Calculated properties

GeSn2N4 (space group I-42d, no. 122), P = 4 GPa; PBE (remark: without LO-TO splitting); highest Γ-point phonon frequency 743 cm^-1
HfNbC2 (space group P4/mmm); PET-MAD-S 1.6 (machine-learned potential) (remark: without LO-TO splitting); highest Γ-point phonon frequency 614 cm^-1
GeSi2 (space group C2/m, no. 12), (001) biaxial strain, ε = -3%; PET-MAD-S 1.6 (machine-learned potential) (remark: without LO-TO splitting); highest Γ-point phonon frequency 526 cm^-1
RbLaS2 (space group R-3m), +2% biaxial strain in the (0001) plane, other dimensions held; PET-OMat-S (machine-learned potential) (remark: without LO-TO splitting); highest Γ-point phonon frequency 224 cm^-1